## Si-doped Σ5 (001) twist grain boundary of fcc Al, 1.25 solutes per nm² of boundary
DFT (r2SCAN) results
remark: this method missed its lab check
segregation energy at the most stable site, relative to the most stable site in bulk Al (negative = bound): -0.28 eV